Compound; System; Method; Remark; Mean Br-Al ICOHP (added Br bonded to 2 Al) [eV]; Mean Br-Al bond order ICOBI (added Br bonded to 2 Al)
Br adsorbed on clean Al(110), coverage 6.7 nm⁻²; surface unit cell of 0.90 nm²; r2SCAN+rVV10; from a provisional projection; -3.72; 0.53